{"formula": "4H-silicon carbide", "sg": "No. 186", "case": "Al-Be pair (Al_Si–Be_Si), minimum-energy configuration at every charge state", "xc": "r2SCAN meta-GGA", "remark": "the spin is unsure; the pair may not be bound; its two charges lie on unlike sites or axes; not checked against measurements", "(-/2-) level relative to the valence band maximum [eV]": 0.72, "pressure coefficient of ε(-1/-2) − EV [meV/GPa]": 4, "∂(E_CBM − ε(-1/-2))/∂P [meV/GPa]": -2}
{"formula": "Si3H8 adsorbed on Si-terminated CoSi2(111) precovered with 3.4 (EtCp) per nm²", "case": "1.49 nm² cell", "xc": "rev-vdW-DF2", "remark": "this method missed its lab check on clean surfaces; the layer has a lower arrangement that the search missed; the clean surface's cell may differ in width", "ΔΔE_ads vs. clean surface (positive = weaker binding) [eV]": 0.07}
{"formula": "hafnium silicate model compound SiF3-OHf(OH)3 undergoing Si–O cleavage by HF combined with H3O⁺ in aqueous medium", "case": "with 3 extra water molecules treated explicitly, 1 mol L⁻¹ preassembled etchant, via an associative pathway", "xc": "PBE0-D3(BJ)/SMD//B3LYP-D4", "remark": "this method missed its lab check; includes the metal's uptake of water; the metal may hold too few waters; forms with a further bridge, which can be much lower, were left out", "Gibbs free energy of the third intermediate (adduct) relative to the separated reactants at 25 °C [kJ mol⁻¹]": -53.9, "Gibbs free energy of TS4 (Si–O cleavage and H transfer) relative to the separated reactants at 25 °C [kJ mol⁻¹]": -25.7, "ΔGPC relative to isolated reactants (T = 25 °C) [kJ mol⁻¹]": -50.1}
{"formula": "an O vacancy with added H near the interface of Al2O3 on 4H-SiC(0001)", "case": "0.8 Å into the amorphous Al2O3 from interface 1, the Si face, (0001), of 4H-SiC against Al2O3", "xc": "r2SCAN meta-GGA", "remark": "one site in one model; a lower structure may be missing; the passivant doesn't stay bonded at the defect; not checked against measurements", "detachment energy of hydrogen as a free atom, with the charge state staying at +2 [eV]": 2.42}
{"formula": "interstitial oxygen near the interface between amorphous HfO2 and the underlying amorphous InGaZn4O7", "case": "distance 0.3 Å into a-HfO2 from interface 2, bonding: 1 O (q = +2), 1 Hf + 1 In + 1 Zn (q = -2)", "xc": "r2SCAN meta-GGA", "remark": "one site in one model; a metastable level in HSE06; includes a wider rearrangement of the stack; the defect moves or rebonds away from this site; not converged with the cell's size; the same calculation in HSE06 missed its lab check", "0/-1 trap level above the valence band edge of amorphous InGaZn4O7 [eV]": 1.21}
{"formula": "O vacancy near the interface of orthorhombic HfO2(100) on amorphous Al2O3", "case": "a-Al2O3 side, 4.2 Å from interface 1, site with 3 Al nearest neighbors", "xc": "TASK", "remark": "one site in one model; a metastable level in HSE06; the same calculation in HSE06 missed its lab check", "defect charge transition energy (+1/0) above the valence band edge of orthorhombic HfO2 [eV]": 3.44}
{"formula": "W-for-Al substitution at the Σ9 (221)[1-10] STGB of CsCl-type RuAl", "case": "solute on the Al site 1.7 Å away from the interface plane, boundary area of 0.80 nm² per solute atom", "xc": "r2SCAN meta-GGA", "remark": "not checked against measurements", "impurity segregation energy with respect to a substitutional lattice site in bulk RuAl (negative if bound) [eV]": 0.39}
{"formula": "amorphous In-Ga-Zn oxide (In:Ga:Zn = 2:1:3)", "case": "mean spectrum of 56 random O atoms, defect-free, 1 eV broadening, energy scale calibrated to ZnO's measured peak", "xc": "LAK with a full core hole on r²SCAN geometries", "remark": "not checked against measurements; a learned potential made the glass", "cross-section at the top of the only O K-edge NEXAFS peak [Mb]": 0.92}
{"formula": "rutile titanium dioxide", "sg": "No. 136", "case": "Os at the Ti position (Os_Ti), charge +1, spin 3/2, about D2h symmetry, nucleus: Ti with 6 O at 1.93 to 2.00 Å, 3.59 Å from the atom with the most spin, mean of 4 alike", "xc": "HSE06 hybrid DFT", "spin density integrated over the atom's Voronoi cell [electrons]": 0.012, "spin-up minus spin-down s occupation in the atom's PAW sphere [electrons]": 0.001, "local p-channel spin population (PAW-sphere projection) [electrons]": 0.001, "d-orbital spin population in the atom's PAW sphere [electrons]": 0.011}
{"formula": "baddeleyite-type hafnium oxide", "case": "Ba-F pair (Ba_Hf–F_i), minimum-energy configuration at every charge state", "xc": "HSE06 hybrid DFT", "remark": "not checked against measurements", "formation enthalpy change ΔHf of the defect (q = -3, EF = E_VBM) at -1.5% hydrostatic volumetric strain [meV]": 495, "formation enthalpy change ΔHf of the defect (q = -3, EF = E_VBM) at +1.5% hydrostatic volumetric strain [meV]": -439, "change in defect formation energy at +2% biaxial strain in the (001) plane for charge state -3, with the Fermi level at the VBM [meV]": -772, "change in defect formation energy at -1% strain under uniaxial stress along [100], charge state -3, Fermi level at the VBM [meV]": 202, "change in defect formation energy at +1% strain under uniaxial stress along [100], charge state -3, Fermi level at the VBM [meV]": -204}
{"formula": "pristine Mo(110)", "case": "F atom (bonded to 3 Mo of the surface; one of 2 alike) of reacted hexafluorobutadiene (split into C4F4 (on Mo) and 2 × F (on Mo)), 0.89 nm⁻² coverage", "xc": "RPBE ΔSCF on r²SCAN+rVV10 geometries", "remark": "not checked against measurements; other products may be lower", "core-level F 1s binding-energy shift (relative to F bonded to C in gaseous C4F6, a weighted mean over 6 such atoms, after adding the adsorbate-free surface's work function) [eV]": -5.06}
{"formula": "the reaction Cu(hfac)(cod)* → Cu(cyclo[CH2CH2CHCHCH2CHCHCH])(hfac)* + H* on Al-terminated θ-CuAl2(001) precovered with 13.7 H per nm²", "case": "1.83 nm² cell, cod: 1,5-cyclooctadiene, hfac: hexafluoroacetylacetonate", "xc": "rev-vdW-DF2", "remark": "this method missed its lab check on clean surfaces' barriers; the surface itself rearranges; the layer rearranges into a higher form than its reference, and a lower one may exist; an adsorbed state may be short-lived; it may split as it lands; may include a further rebuilding of the surface", "Ea from the adsorbed reactant [eV]": 1.92}
{"formula": "gaseous MoClBr4", "case": "name: tetrabromochloromolybdenum", "xc": "G0W0@ωB97X-D3(BJ)//ωB97X-D3(BJ)", "remark": "not checked against measurements", "binding energy of occupied level 13, counted from the highest, with levels of like energy grouped [eV]": 13.9, "binding energy of occupied level 14, counted from the highest, with levels of like energy grouped [eV]": 14.9, "binding energy of occupied level 15, counted from the highest, with levels of like energy grouped [eV]": 23.9, "binding energy of occupied level 16, counted from the highest, with levels of like energy grouped [eV]": 24.5, "binding energy of occupied level 17, counted from the highest, with levels of like energy grouped [eV]": 26.1}
{"formula": "non-crystalline Ga-Zn oxide of metal composition Ga:Zn = 1:5", "case": "O atom (bonded to 4 Zn; 2.82 Å from the defect) at an O vacancy (charge 0; the missing O was bonded to 1 Ga and 2 Zn; nearest metals Zn at 1.6 Å, Zn at 1.6 Å, Ga at 1.6 Å, Zn at 3.2 Å and Zn at 3.4 Å)", "xc": "r2SCAN meta-GGA", "remark": "not checked against measurements; a learned potential made the glass; with the core hole its sign may differ", "initial-state O 1s core-level binding energy shift relative to the O average in the defect-free film [eV]": -0.05, "initial-state ΔBE(O 1s) vs. the same atom without the defect [eV]": 0.19}
{"formula": "bare GaAs(110) with an in-plane strain of −3.0%", "case": "reaction AsH3(g) → AsH2* + H* (dissociative adsorption; AsH2 goes to the Ga atom and H to the As atom) at two bonded surface atoms (bare Ga and bare As), 1.27 nm² surface cell", "xc": "RPBE//r²SCAN+rVV10", "remark": "not checked against measurements", "precursor-state adsorption energy before reaction (negative = bound) [eV]": -0.01, "E(product) − E(separated reactants) [eV]": 0.51, "reaction energy ΔE, separated reactants → product, at the most favorable site found [eV]": -0.06}
{"formula": "amorphous In-Zn oxide (In:Zn = 2:1)", "case": "O atom (bonded to 1 In and 3 Zn; 3.69 Å from the defect) at interstitial H (charge -1; as a hydroxyl; nearest metals Zn at 2.2 Å, In at 2.3 Å, In at 2.4 Å, In at 2.6 Å and Zn at 2.7 Å)", "xc": "LAK on r²SCAN geometries", "remark": "such values missed their lab check; a learned potential made the glass; it may ionize in a larger cell; metals trap two of the electrons, and in HSE06 such forms are almost never as stable as charge +1; includes a lasting rearrangement of the glass", "¹⁷O C_Q [MHz]": -2.36}